* (310)-oriented SiClF3 surface [Cmc2_1, #36]: r²SCAN+rVV10 surface energy 0.09 J/m2
* Sr3CaS4 [Cmmm, #65]: r²SCAN+rVV10 density 3.42 g/cm³, energy above competing phases 14 meV/atom, cohesive energy 5.02 eV/atom